First-principles data

1. HfSi/Si(111) interface, with Mg segregation: r2SCAN with HSE06 band edges (remark: this method failed its lab check) φBn 0.43 eV, φBp 0.69 eV
2. ZnSe(110) (F-43m)/Ga2AsP(100) (P-4m2) [zincblende (110)], coincidence cell 3: r2SCAN+rVV10 work of separation per unit interface area 0.57 J m-2, shortest interfacial contact distance 2.33 Å, interface dipole energy -0.11 eV
3. NbAu2/4H-SiC(000-1) interface: r2SCAN specific interface energy γi 1.70 J m-2
4. ZrRu2/6H-SiC(0001) interface: r2SCAN with HSE06 band edges (remark: this method failed its lab check) φBn 0.80 eV, φBp 2.11 eV
5. CdSnAs2(100) (I-42d)/InGaAs2(001) (P-4m2) [zincblende (100)] interface, coincidence cell 4: r2SCAN+rVV10 with HSE06 band edges (remark: not checked against measurements) valence-band offset (CdSnAs2 minus InGaAs2) 0.00 eV, conduction-band offset (CdSnAs2 minus InGaAs2) -0.37 eV
6. largely disordered HfNi on amorphous HfO2: r2SCAN (remark: a learned potential made the glass; this method failed its lab check) effective workfunction Φ_eff 3.603 eV
7. substitutional Sn on the Si site at the ScSi(010)/Si(001) interface, 2D concentration of 1.69×10¹⁴ atoms per cm²: r2SCAN (remark: the Fermi level reaches a band edge; an idealized interface; this method failed its lab check) change in n-type Schottky barrier height (doped − undoped) 0.00 eV
8. Zr3GeO8(001) (I-42m)/MoO2(001) (P4_2/mnm): r2SCAN+rVV10 (remark: this method missed its lab check) bulk static dielectric constant of the film material along the film normal 15.7, bulk high-frequency dielectric constant of the film material along the film normal 4.56
9. Pd(111)/SiO2(0001) (quartz type) interface: r2SCAN+rVV10 vertical distance across the interface 2.92 Å
10. Be3Ta/HfO2: r2SCAN (remark: a learned potential made the glass) work function of the separated electrode 4.086 eV, work of separation with slabs frozen at the interface geometry 3.327 J m-2
11. Fe(110)/monolayer WSi2N4 contact: r2SCAN+rVV10 with HSE06 band edges (remark: this method failed a lab check: a barrier's change between two contacts, against spectra) φBn 0.936 eV, φBp 1.758 eV
12. Ti(0001)/zircon-structured ZrSiO4(101) interface: r2SCAN+rVV10 (remark: this method failed its lab check) interface separation energy 2.40 J m-2, adhesion energy Wad (capped at twice the metal's surface energy) 2.40 J m-2, contact angle θ 90 deg
13. AlP(110) (F-43m)/InGaP2(112) (P-4m2) [zincblende (110)] interface: r2SCAN+rVV10 (remark: not checked against measurements) valence-band offset (AlP minus InGaP2) -0.78 eV, conduction-band offset (AlP minus InGaP2) -0.28 eV
14. Nb3Os/4H-SiC(000-1) interface: r2SCAN specific interface energy γi 1.75 J m-2
15. LaSe(100) (Fm-3m)/KLaTe2(10-14) (R-3m): r2SCAN+rVV10 (remark: this method failed a lab check: work of separation) work of separation per unit area 0.58 J m-2
16. Au(001) on Ti-ended PbTiO3(100) (tetragonal perovskite structure): r2SCAN+rVV10 with HSE06 band edges φBn 1.45 eV
17. TiSi(001) (Pnma)/ZnS(110) (F-43m): r2SCAN+rVV10 shortest interfacial contact distance 2.21 Å, interface dipole potential -0.72 eV
18. TaS2/GaN(0001) interface: r2SCAN with HSE06 band edges (remark: this method failed its lab check) φBn -0.17 eV, φBp 3.32 eV
19. Im-3m V(110) on Pnma Ca2Ge(011): r2SCAN+rVV10 shortest interfacial contact distance 2.56 Å, interface dipole potential 2.56 eV
20. LaRh(010) (Cmcm)/NaHF2(01-12) (R-3m): r2SCAN+rVV10 with HSE06 band edges (remark: this method failed a lab check: a barrier's change between two metals on one substrate) φBn 1.42 eV, φBp 8.00 eV
21. MoSi2(110) (I4/mmm)/BaO2(001) (I4/mmm): r2SCAN+rVV10 shortest interfacial contact distance 1.86 Å, interface dipole potential 1.16 eV
22. ZrO2(001) (P4_2/nmc) (distorted by relaxation)/HfN(100) (Fm-3m): r2SCAN+rVV10 (remark: this method missed its lab check) high-frequency relative permittivity ε∞ of the film normal to the interface 4.87
23. P63/mmc Er(0001) on P63/mmc WS2(0001): r2SCAN+rVV10 (remark: this method failed a lab check: work of separation) work of separation per unit area 1.51 J m-2
24. Si0.6Nb0.4O1.6N0.4/GaN: r2SCAN (remark: a learned potential made the glass) gate dielectric density 3.059 g cm⁻³, insulator ε∞ 3.266